GaLaGe in P3m1, neutral vacant germanium site (VGe), 24-site supercell; WC; calculated electronic gap between occupied and empty levels: 0.000 eV